1. monoclinic InAl2Ga3Te3Se3 [Cm]: HSE06+D3(BJ) (remark: doubtful: it includes the strain energy of another functional's geometry) alloy formation enthalpy from the Cm parent compounds InGa5Te3Se3 and InAl5Te3Se3 -17.50 meV per atom